Crystal  Symmetry  Method  Result
Zr2Co3Ge2  R3m  r²SCAN  average Zr Bader charge 1.51 e; average Co Bader charge -0.61 e; average Ge Bader charge -0.60 e
PuCu2K3Cl9  C2/m  r2SCAN+U+rVV10  average K Bader charge 0.89 e; average Cu Bader charge 0.79 e; average Pu Bader charge 2.10 e; average Cl Bader charge -0.70 e
CuNiCa2  R3m  r2SCAN+rVV10  average Ca Bader charge 1.03 e; average Ni Bader charge -1.13 e; average Cu Bader charge -0.93 e
Sn2Cu2La  I4/mmm  r²SCAN  average La Bader charge 1.50 e; average Cu Bader charge -0.31 e; average Sn Bader charge -0.44 e
FeNb2Ge2  C2/m  r²SCAN  average Nb Bader charge 1.01 e; average Fe Bader charge -0.21 e; average Ge Bader charge -0.90 e
Eu2SeBr2  P-3m1  r2SCAN+rVV10  average Eu Bader charge 1.49 e; average Se Bader charge -1.45 e; average Br Bader charge -0.76 e
Au3LaSi  I4mm  r²SCAN  average La Bader charge 1.75 e; average Au Bader charge -0.86 e; average Si Bader charge 0.82 e
orthorhombic perovskite OsCaO3  -  r²SCAN  average Ca Bader charge 1.60 e; average Os Bader charge 1.97 e; average O Bader charge -1.19 e
Ti2P2O12Se  Cc  r²SCAN  average Ti Bader charge 2.47 e; average P Bader charge 3.91 e; average Se Bader charge 3.12 e; average O Bader charge -1.32 e
PtNi8Co6  R-3  r²SCAN  average Co Bader charge 0.17 e; average Ni Bader charge -0.03 e; average Pt Bader charge -0.80 e
SnNi14Nb  P4/mmm  r²SCAN  average Nb Bader charge 1.24 e; average Ni Bader charge -0.13 e; average Sn Bader charge 0.61 e
Ga2Pt2PdSr  P-3m1  r²SCAN  average Sr Bader charge 1.43 e; average Pd Bader charge -0.20 e; average Pt Bader charge -1.19 e; average Ga Bader charge 0.57 e
GdScO3 (gadolinium scandium oxide)  R-3c  r²SCAN  average Gd Bader charge 2.13 e; average Sc Bader charge 2.08 e; average O Bader charge -1.40 e
Ga3RuDy  Pm-3m  r²SCAN  average Dy Bader charge 1.49 e; average Ru Bader charge -0.98 e; average Ga Bader charge -0.17 e
Zn3Mg2Sr  Cmcm  r²SCAN  average Sr Bader charge 1.37 e; average Mg Bader charge 1.40 e; average Zn Bader charge -1.39 e
Ba8Ag2In  C2/m  r²SCAN  average Ba Bader charge 0.75 e; average Ag Bader charge -1.88 e; average In Bader charge -2.23 e
Pt2Sb  Cmc21  r²SCAN  average Pt Bader charge -0.46 e; average Sb Bader charge 0.92 e
LaIr2Ga5  Immm  r²SCAN  average La Bader charge 1.61 e; average Ir Bader charge -1.51 e; average Ga Bader charge 0.28 e
Sr2PdSn6  Amm2  r²SCAN  average Sr Bader charge 1.38 e; average Pd Bader charge -0.95 e; average Sn Bader charge -0.30 e
Pt5RhY6  Immm  r²SCAN  average Y Bader charge 1.73 e; average Rh Bader charge -1.51 e; average Pt Bader charge -1.78 e
Al3Rh4Sc  P4/mmm  r²SCAN  average Sc Bader charge 1.57 e; average Rh Bader charge -1.83 e; average Al Bader charge 1.92 e
GaPd6Se2  I4mm  r²SCAN  average Pd Bader charge -0.06 e; average Ga Bader charge 0.71 e; average Se Bader charge -0.17 e
NdTiO3  Pnma  r2SCAN+U  average Nd Bader charge 2.18 e; average Ti Bader charge 2.04 e; average O Bader charge -1.41 e
C14H14F3NO3  P-1  r2SCAN+rVV10  average C Bader charge 0.39 e; average H Bader charge 0.11 e; average O Bader charge -1.22 e; average N Bader charge -1.30 e; average F Bader charge -0.68 e
Mg5Sn2Si2  Cmce  r²SCAN  average Mg Bader charge 1.55 e; average Sn Bader charge -1.53 e; average Si Bader charge -2.34 e
C14H14B2CuN2O8S4  P-1  r2SCAN+rVV10  average N Bader charge -1.37 e; average H Bader charge 0.33 e; average Cu Bader charge 0.73 e; average B Bader charge 2.32 e; average C Bader charge 0.28 e; average O Bader charge -1.32 e
InAgSeS  Cc  r2SCAN+rVV10  average Ag Bader charge 0.38 e; average In Bader charge 1.24 e; average Se Bader charge -0.74 e; average S Bader charge -0.88 e
HoNiP  P63/mmc  r²SCAN  average Ho Bader charge 1.69 e; average Ni Bader charge -0.47 e; average P Bader charge -1.23 e
Pt4Ni7Ge  Cm  r²SCAN  average Ni Bader charge 0.24 e; average Pt Bader charge -0.49 e; average Ge Bader charge 0.31 e
Rb3YF6  Fm-3m  r²SCAN  average Rb Bader charge 0.92 e; average Y Bader charge 2.35 e; average F Bader charge -0.85 e
GaV3CN  P-3m1  r²SCAN  average V Bader charge 1.35 e; average Ga Bader charge -0.64 e; average C Bader charge -1.70 e; average N Bader charge -1.71 e
ZrNa2GeS5  Cmc21  r²SCAN  average Na Bader charge 0.88 e; average Zr Bader charge 2.14 e; average Ge Bader charge 1.39 e; average S Bader charge -1.06 e